First-principles data

## tetragonal Ba2ZrO4 (001) with a tetragonal YPO4 (110) overlayer
r²SCAN+rVV10 results
work of separation per unit area: 0.760 J/m²
shortest distance across the interface: 2.16 Å
interface dipole Δ: 2.85 eV

## tetragonal Hf5Te4 (110) with a face-centered cubic Pd (100) overlayer
r²SCAN+rVV10 results
work of separation per unit area: 2.78 J/m²
shortest distance across the interface: 2.49 Å
Φ(film) − Φ(substrate): 1.74 eV

## F-43m CdTe(110) on Fm-3m SrF2(110)
r²SCAN+rVV10 results
work of separation per unit area: 0.228 J/m²
shortest distance across the interface: 2.22 Å
interface dipole Δ: 1.03 eV

## cubic InP (111)A with a tetragonal AgYTe2 (101) overlayer, fit 3
r²SCAN+rVV10 results
work of separation per unit area: 1.01 J/m²
shortest distance across the interface: 2.48 Å
interface dipole Δ: 0.222 eV

## Fm-3m TiN(100) on I4/m Ta4N5(001)
r²SCAN+rVV10 results
work of separation per unit area: 3.77 J/m²
shortest distance across the interface: 2.11 Å
Φ(film) − Φ(substrate): 0.110 eV

## hexagonal Y5Ge3 (10-10) with a tetragonal Sn (100) overlayer, fit 2
r²SCAN+rVV10 results
work of separation per unit area: 2.16 J/m²
shortest distance across the interface: 3.12 Å
Φ(film) − Φ(substrate): 1.12 eV

## Pnma YScO3(100) on Fd-3m Si(110)
r²SCAN+rVV10 results
work of separation per unit area: 1.53 J/m²
shortest distance across the interface: 1.73 Å
interface dipole Δ: -2.77 eV

## hexagonal MoS2 (0001) with a tetragonal TiAl (001) overlayer, fit 2
r²SCAN+rVV10 results
remark: this method failed a lab check: work of separation
work of separation per unit area: 2.61 J/m²

## orthorhombic Si2N2O (110) with a face-centered cubic Pt (111) overlayer, fit 4
r²SCAN+rVV10 results
remark: this method failed a lab check: work of separation
work of separation per unit area: 2.01 J/m²

## tetragonal YSi2 (001) with a body-centered cubic Na (100) overlayer
r²SCAN+rVV10 results
work of separation per unit area: 0.970 J/m²
shortest distance across the interface: 2.80 Å
Φ(film) − Φ(substrate): -1.85 eV

## rhombohedral LiPb (11-20) with a hexagonal NiAs (10-10) overlayer
r²SCAN+rVV10 results
work of separation per unit area: 1.38 J/m²
shortest distance across the interface: 2.46 Å
Φ(film) − Φ(substrate): 1.22 eV

## C2/m TaSb2(20-1) on Pnna GeAsSe(001)
r²SCAN+rVV10 results
remark: this method failed a lab check: work of separation
work of separation per unit area: 0.307 J/m²

## fcc Cu (100) with a monoclinic Ta2Te3 (20-1) overlayer, fit 2
r²SCAN+rVV10 results
work of separation per unit area: 1.09 J/m²
shortest distance across the interface: 2.55 Å
Φ(film) − Φ(substrate): 0.227 eV

## cubic HfN (100) with a monoclinic HfTe3 (001) overlayer
r²SCAN+rVV10 results
work of separation per unit area: 1.45 J/m²
shortest distance across the interface: 3.04 Å
Φ(film) − Φ(substrate): 2.96 eV

## orthorhombic Pd3S (110) with a tetragonal Pt3Ge (112) overlayer
r²SCAN+rVV10 results
work of separation per unit area: 3.03 J/m²
shortest distance across the interface: 2.25 Å
Φ(film) − Φ(substrate): 0.0746 eV

## cubic TiNiSn (110) with a tetragonal AgGaSe2 (101) overlayer
r²SCAN+rVV10 results
work of separation per unit area: 1.69 J/m²
shortest distance across the interface: 2.37 Å
interface dipole Δ: 0.0979 eV

## chalcopyrite CuBS2 (110) with an α-Co2Si (101) overlayer
r²SCAN+rVV10 results
remark: this method failed a lab check: work of separation
work of separation per unit area: 1.87 J/m²

## Pnma Sr3SiO(100) on Pm-3m BaZrO3(110)
r²SCAN+rVV10 results
work of separation per unit area: 0.671 J/m²
shortest distance across the interface: 2.44 Å
interface dipole Δ: -0.300 eV

## rhombohedral SrCN2 (01-12) with a monoclinic NbAs2 (001) overlayer
r²SCAN+rVV10 results
remark: this method failed a lab check: work of separation
work of separation per unit area: 1.16 J/m²

## corundum-type Cr2O3 (10-11) with a rhombohedral MgCO3 (10-14) overlayer
r²SCAN+rVV10 results
work of separation per unit area: 1.09 J/m²
shortest distance across the interface: 1.88 Å
interface dipole Δ: -0.699 eV

## cubic HfN (100) with a body-centered cubic Nb (110) overlayer, fit 2
r²SCAN+rVV10 results
work of separation per unit area: 2.85 J/m²
shortest distance across the interface: 2.33 Å
Φ(film) − Φ(substrate): 2.53 eV

## rhombohedral PdCoO2 (0001) with a tetragonal Sn (100) overlayer, fit 3
r²SCAN+rVV10 results
work of separation per unit area: 3.80 J/m²
shortest distance across the interface: 2.48 Å
Φ(film) − Φ(substrate): -0.292 eV

## tetragonal CuInSe2 (110) with a mullite-type Bi2Al4O9 (100) overlayer
r²SCAN+rVV10 results
work of separation per unit area: 0.676 J/m²
shortest distance across the interface: 1.85 Å
interface dipole Δ: -1.87 eV

## cubic NaF (100) with a cubic SnTe (100) overlayer
r²SCAN+rVV10 results
work of separation per unit area: 0.271 J/m²
shortest distance across the interface: 3.14 Å
interface dipole Δ: 0.680 eV

## hexagonal MoTe2 (0001) with a tetragonal WSi2 (101) overlayer
r²SCAN+rVV10 results
remark: this method failed a lab check: work of separation
work of separation per unit area: 0.304 J/m²

## Fd-3m Si(110) on Pbcn CaNb2O6(100), fit 2
r²SCAN+rVV10 results
work of separation per unit area: 1.12 J/m²
shortest distance across the interface: 1.68 Å
interface dipole Δ: 4.80 eV

## rhombohedral SrZrN2 (10-14) with a cubic TaN (100) overlayer
r²SCAN+rVV10 results
remark: this method failed a lab check: work of separation
work of separation per unit area: 1.31 J/m²

## cubic OsSi (100) with a cubic CaO (100) overlayer
r²SCAN+rVV10 results
work of separation per unit area: 1.69 J/m²
shortest distance across the interface: 1.99 Å
interface dipole Δ: -3.37 eV

## B1 NdS (100) with a face-centered cubic Au (100) overlayer
r²SCAN+rVV10 results
work of separation per unit area: 2.04 J/m²
shortest distance across the interface: 3.18 Å
Φ(film) − Φ(substrate): 2.69 eV

## orthorhombic Ag2BaSnSe4 (010) with a face-centered cubic Al (100) overlayer
r²SCAN+rVV10 results
remark: this method failed a lab check: work of separation
work of separation per unit area: 0.937 J/m²

## hexagonal Mg (0001) with a tetragonal Sn (110) overlayer, fit 3
r²SCAN+rVV10 results
work of separation per unit area: 1.32 J/m²
shortest distance across the interface: 2.89 Å
Φ(film) − Φ(substrate): 0.707 eV

## P4/nmm LaSF(101) on P4mm BaTiO3(100), fit 2
r²SCAN+rVV10 results
work of separation per unit area: 1.14 J/m²
shortest distance across the interface: 2.12 Å
interface dipole Δ: 0.141 eV